Computed values

Calculations on Ag2 Cd1 O4 Zr1 in No. 82 with AK13 (remark: doubtful) yield a harmonic average of the effective mass of holes over crystal directions of 3.009 m_e. With r2SCAN meta-GGA, we obtain for Al1 Cu1 Ga4 Te8 in No. 111 (remark: doubtful) a harmonic average of the effective mass of holes over crystal directions of 0.790 m_e. With r2SCAN meta-GGA, we obtain for Cd1 Cu2 S2 Se2 Ti1 in No. 5 (remark: doubtful) a harmonic average of the effective mass of holes over crystal directions of 0.971 m_e. With DFT (PBEsol), we obtain for ordered KBr₀.₂I₀.₈ in No. 139 a harmonic average of the effective mass of holes over crystal directions of 1.163 m_e, a Hill shear modulus of 6.43 GPa, an E_VRH of 16.47 GPa, a C11 of 20.74 GPa and a C12 of 13.26 GPa. Calculations on Ge1 Hf1 Pd1 in No. 216 with DFT (PBEsol) yield a harmonic average of the effective mass of holes over crystal directions of 0.435 m_e, a Hill shear modulus of 59.71 GPa, an E_VRH of 158.1 GPa, a C11 of 202.4 GPa and a C12 of 123.4 GPa. With OFR2, we obtain for Ge2 Pb3 S3 Se2 in No. 160 a harmonic average of the effective mass of holes over crystal directions of 0.144 m_e. With DFT (PBEsol), we obtain for ordered PbSe₀.₈Te₀.₂ in No. 166 (remark: doubtful: the gap is so narrow that the bands may be inverted) a harmonic average of the effective mass of holes over crystal directions of 0.097 m_e. With PBEsol+D3, we obtain for Au1 Cl2 H1 Na4 in No. 10 a harmonic average of the effective mass of holes over crystal directions of 0.418 m_e.